Calculated properties

Ge on Si's site near the interface of SiO2 on Si3N4, 0.9 Å into the amorphous SiO2 from interface 2, at a site bonded to 1 N + 3 O; r2SCAN meta-GGA (remark: one site in one model; a metastable level in HSE06; the same calculation in HSE06 missed its lab check); E$_{t}$ − E$_{v}$ (0/-1), a-Si$_{3}$N$_{4}$: 2.51 eV; E$_{t}$ − E$_{v}$ (-1/-2), a-Si$_{3}$N$_{4}$: 2.47 eV